When tetragonal TeSe (space group P4/nmm, tetragonal) is calculated with DFT-r2SCAN, the density is 5.33 g/cm³, the energy above competing phases is 217 meV/atom, the cohesive energy is 2.19 eV/atom and the states at Fermi level is 0.68 per eV per atom.

When TiSnO3 (space group I4) is calculated with MPB, on r2SCAN with the gap of HSE06, the least pitch of two waveguides at 633 nm is 777 nm.

When rhombohedral Al$_2$Ti$_2$GeO$_9$ (space group R-3c, rhombohedral) (temperature: 300) is calculated with DFT-HSE06, the lattice thermal conductivity along c at 300 K by the Boltzmann equation in HSE06 is 10.14 W/(m K).

When cubic Mg$_2$MnTi$_3$O$_8$ (space group P2$_1$3, cubic) is calculated with DFT-r2SCAN, the shear modulus is 69 GPa and the Young's modulus is 183 GPa.

We ran r2SCAN+rVV10 with the gap of HSE06, with independent particles on rhombohedral Sc$_7$InSn$_4$Se$_{16}$ (space group R3m, rhombohedral) and found that its film's extinction coefficient k at 365 nm is 2.11 and its film's refractive index n at 365 nm is 4.27.

We ran r2SCAN+rVV10 on the (105) face of tetragonal CsAu$_2$Cd$_2$ (space group I4/mmm, tetragonal) and found that its surface energy is 0.6 J/m2.

When the (110) face of cubic barium aluminum niobate (space group Fm-3m, cubic) is calculated with DFT-r2SCAN, the ionization energy is 6.1 eV.

We ran r2SCAN with the gap of HSE06, with independent particles on rhombohedral Ge$_2$TeSe (space group R-3m, rhombohedral) and found that its film's extinction coefficient k at 193 nm is 1.10 and its film's refractive index n at 193 nm is 0.82.